Computed values

Zn3BeTe4 in I-42m, (102) surface, ending in Te over Zn3BeTe2
functional: r2SCAN+rVV10
scalar surface stress ½ Tr f (positive if tensile): 0.3 N/m

BaScO3 in #221, (1 1 0)-oriented surface, top layer a half layer of O, then BaScO
functional: r2SCAN
work function: 5.7 eV

Cu2MgSnTe4 in I-4, (103) surface, ending in Te over Mg
functional: r2SCAN+rVV10
work function: 4.7 eV

CaNiAs in #187, (0001)-oriented surface, top layer a half layer of Ca, then NiAs
functional: r2SCAN
work function: 1.7 eV

HfO2 in #29, Sc atom occupying a Hf lattice site paired with the O vacancy (ScHf–VO)
functional: PBE0
metastable charge-state transition level (1-/2-) referenced to the VBM: 5.99 eV
metastable charge-state transition level (2-/3-) referenced to the VBM: 5.92 eV

HfZrO4 in #7, Si atom occupying a Hf lattice site (SiHf), ordered alloy phase
functional: r2SCAN
charge-state transition level (1+/0) referenced to the VBM: 0.33 eV
charge-state transition level (0/1-) referenced to the VBM: 4.07 eV

wurtzite BeTe in P63mc, Mg on Be's site, in the growth that favours it most
functional: r2SCAN with HSE06 band edges
midgap formation energy: 0.64 eV

ZnGe0.125Sn0.875P2 in #122, random-alloy phase
functional: r2SCAN
formation energy per atom: -0.3 eV atom⁻¹